Mn4GaAl5 (space group C2/m) / optPBE-vdW / net magnetic moment μ: 0.88 μ_B/atom
ringwoodite (Mg2SiO4), Pd incorporated on the Si sublattice (Pd_Si), substituted fraction x = 1/8 / DFT-HSE06 (remark: doubtful: the run may have ended in a false, metastable or unconverged electronic or spin state) / theoretical largest gap near EF: 3.649 eV / theoretical energy of the lowest unoccupied state relative to the highest occupied state: 1.312 eV / net spin magnetisation per cell: 2 μB / maximum site-projected spin moment: 1.037 μB; vs experimental value: undoped Mg2SiO4 (forsterite, Pnma): band gap = 8.4 eV (single crystal)
W2SnS5Te (space group Cm) / rVV10 / enthalpy of formation: -0.46 eV atom⁻¹
Sc3GaAl4N8 (space group Cm), Ti incorporated on the Sc sublattice (Ti_Sc) (site 1 of 3), substituted fraction x = 1/6 / DFT-r2SCAN / net spin magnetisation per cell: 1 μB / maximum site-projected spin moment: 0.642 μB
CaAg2Se2 (space group P-3m1), (11-20) facet, 4.3 Å thick film / DFT-HSE06 / surface formation energy: 0.43 J/m2
CuClI (space group P-1), (100) facet, 16.2 Å thick film / PBEsol+D3(BJ) / work function: 6.06 eV
PbGeTeO6 (space group P312) / DFT-HSE06 / enthalpy of formation: -1.31 eV atom⁻¹
B1 AmP, (110) facet, 8.0 Å thick film / DFT-PBEsol / theoretical E_gap: 0.00 eV
IrAuSn4, (101)-oriented film, ~11 Å thick ({111} of the parent cubic lattice) / DFT-PBEsol / near-Fermi-level density of states (DOS, window half-width ≈ 0.2 eV): 0.417 states/eV per atom
Ta2CS2, vanadium incorporated on the Ta sublattice in a sheet, substituted fraction x = 1/14 / rev-vdW-DF2 / near-Fermi-level density of states (DOS, window half-width ≈ 0.4 eV): 0.278 states/eV per atom
RuPt2Au (space group R-3m) / DFT-PBEsol / mean atomic volume: 15.1 Å³ per atom
InAl3N2As2 (space group P3m1) / PET-OMat-S (machine-learned potential) / enthalpy of formation: -0.31 eV atom⁻¹
Sc5Co4Pd (space group P4/mmm), (110) facet, 4.3 Å thick film / DFT-HSE06 / theoretical E_gap: 0.00 eV
TiMo8 (space group I4/mmm), (110) facet, 13.3 Å thick film / DFT-r2SCAN (remark: doubtful) / near-Fermi-level density of states (DOS, window half-width ≈ 0.2 eV): 0.725 states/eV per atom
Si2CGe (space group C2/m), (010) facet, 5.3 Å thick film / MVS / work function: 4.74 eV
Nb4CrN5 (space group I4/m), (001) facet, 8.6 Å thick film / r2SCAN+rVV10 / work function: 3.06 eV
TiVMo2Pd2 (space group Imma) / DFT-r2SCAN / near-Fermi-level density of states (DOS, window half-width ≈ 0.4 eV): 0.633 states/eV per atom / enthalpy of mixing ΔH_mix from the P4/nmm end members VMoPd and TiMoPd: -9.406 meV/atom
CaC12 (space group P6/mmm), two-dimensional (2D) nanosheet, 3-layer / HSE12s / work function: 3.50 eV
CsRbLa2O4 (space group P-6m2), neutral Rb-on-Cs antisite (Rb_Cs), 32-atom simulation cell / PBEsol+D3 / theoretical largest gap near EF: 3.041 eV / theoretical energy of the lowest unoccupied state relative to the highest occupied state: 3.041 eV
Ca2GeS4 (space group P2_1), Se incorporated on the S sublattice (Se_S) (site 3 of 4), substituted fraction x = 1/16 / DFT-HSE06 / theoretical largest gap near EF: 3.388 eV / theoretical energy of the lowest unoccupied state relative to the highest occupied state: 3.388 eV
NbMo3S4Se4, Fe incorporated on the Mo sublattice (Fe_Mo) (next to 2 S and 4 Se) in a sheet, 11.1% Fe doping / DFT-PBEsol / work function: 5.39 eV
hexagonal perovskite Ba5Ta4O15, Sn incorporated on the Ta sublattice (Sn_Ta) (3-fold site), substituted fraction x = 1/4 / DFT-r2SCAN / a: 5.790 angstrom / cell length c: 11.99 angstrom / avg. dopant–NN distance (3 neighbors): 2.001 angstrom / change in average atomic volume: 0.831 %
NbAu3 (space group P4/mmm) / DFT-r2SCAN / a: 2.916 angstrom / cell length c: 8.230 angstrom
half-Heusler TiPtGe, Ru incorporated on the Ge sublattice (Ru_Ge), substituted fraction x = 1/8 / DFT (LDA) (remark: doubtful: it includes the strain energy of another functional's geometry) / substitutional energy: 4.14 eV
RuBr3 (space group P63/mcm), neutral Br interstitial, 24-atom cell, Ru-rich / DFT-r2SCAN (remark: doubtful: it includes the strain energy of another functional's geometry) / ΔEf: 2.46 eV
La2FeCoSn2N2 (space group P-4m2) / DFT-HSE06 / maximum site-projected spin moment: 2.847 μB
Sr2Pd3GaGe4 (space group C222), K substituting for Sr, 1 in 6 / DFT-HSE06 (remark: doubtful: it includes the strain energy of another functional's geometry) / substitutional energy: 2.03 eV
SrHfO3 (space group Cmcm) / DFT-r2SCAN / a: 8.130 angstrom / b-axis lattice constant: 8.224 angstrom / cell length c: 8.184 angstrom
PtIn2 (space group Fm-3m), Na substituting for In, 1 in 16 / rev-vdW-DF2 (remark: doubtful) / substitutional energy: 0.25 eV
HfZrCN (space group I-4m2) / HISS / near-Fermi-level density of states (DOS, window half-width ≈ 0.4 eV): 0.188 states/eV per atom
Nb6Cr7 (space group R-3m), (10-11) surface, 8.3 Å film / HISS / near-Fermi-level density of states (DOS, window half-width ≈ 0.2 eV): 0.686 states/eV per atom
Cd4Zn2S5Te (space group Cm), neutral missing Cd atom (v_Cd) (site 2 of 4), 24-atom cell, chemical potentials of the pure elements / DFT-PBEsol (remark: doubtful: it relaxed to a cell whose proportions differ from the given one's by over 8%) / ΔEf: 3.39 eV